compound & symmetry & functional & formation energy from the elements [eV atom⁻¹] \\
\hline
Pr2IrSi2 & C2/m & r2SCAN meta-GGA & -0.91 \\
Zr3N2 & Immm & r2SCAN+rVV10 & -1.66 \\